{"compound": "SnPtRh2", "space_group": "P4/mmm, #123", "method": "PET-OMat-S (machine-learned potential)", "minimum optical phonon frequency ω_min at the Γ point (imaginary modes negative) [1/cm]": 108.3}
{"compound": "Bi2LaO4Br", "space_group": "P4/mmm, #123", "method": "DFT-r2SCAN", "minimum optical phonon frequency ω_min at the Γ point (imaginary modes negative) [1/cm]": 53.08, "directionally averaged lattice thermal conductivity κ_L at room temperature [W/mK]": 5.369, "κ_lat ⊥ c at room temperature [W/mK]": 7.510, "mean phonon thermal conductivity κ_ph at room temperature, excluding phonon-isotope scattering [W/mK]": 5.387}